First-principles data

| Formula | Space group | Functional | Remark | Energy relative to the P-62m ordering with 50% unlike pairs [meV per atom] |
|---|---|---|---|---|
| Zr6GeSb2 | P-6 | AM05 | doubtful: it includes the strain energy of another functional's geometry | 74.40 |
| hexagonal Zr6GeBi2 | P-62c, no. 190 | r2SCAN | - | 123.2 |
| trigonal Mg6MnAs2 | P3, no. 143 | HSE06 | doubtful: it includes the strain energy of another functional's geometry | 45.97 |